DFT results

rev-vdW-DF2 gives SiBr₂Cl adsorbed on the Si-terminated (112) surface of tetragonal MoSi₂ a total net Bader charge summed over the adsorbate atoms of -0.30 e, an adsorption-induced work function change at a coverage of one adsorbate per 1.24 nm² of 0.42 eV and a highest-frequency harmonic mode of the adsorbate of 522 cm⁻¹.